{"compound": "HfZrO4", "space_group": "Pc, #7", "system": "W–vacancy defect pair (W(Hf)–V(Zr)), an ordered alloy", "method": "hybrid DFT (HSE06)", "remark": "the host may rearrange around W_Hf–v_Zr(+1); the host may rearrange around v_Zr(-1); v_Zr can rearrange into a lower defect; a level of W_Hf–v_Zr may be missing", "binding energy (positive = bound) for (W(Hf)-V(Zr))^+ formed from W(Hf)^2+ + V(Zr)^- [eV]": 0.93}